Simulation summary

Al3 As2 Ga3 Sb4 (space group P3m1, trigonal)
functional: PET-OMAD-S (machine-learned potential)
bulk modulus: 53 GPa

Ba3Mn2O5 (space group Immm)
functional: CHGNet 0.3.0 (machine-learned potential)
remark: doubtful: it relaxed to a cell whose proportions differ from the given one's by over 8%
bulk modulus: 68 GPa

Ag1 Cu6 Pt1 (space group P4/mmm, tetragonal)
functional: PBEsol
bulk modulus: 173 GPa

Al4 Fe1 Sc2 Si2 (space group I4/mmm, tetragonal)
functional: HSE06
bulk modulus: 107 GPa

Ag1 Zn2 Zr1 (space group Fm-3m, cubic)
functional: N12
bulk modulus: 108 GPa

Li2 Mg1 Sn1 Te4 (space group I-4, tetragonal)
functional: PET-OMat-S (machine-learned potential)
bulk modulus: 22 GPa

Mo8 Ni1 (space group I4/mmm, tetragonal)
functional: MACE-MPA-0 (machine-learned potential)
bulk modulus: 261 GPa

Cr1 In1 Pt2 (space group P4/mmm, tetragonal)
functional: PET-OMat-S (machine-learned potential)
bulk modulus: 143 GPa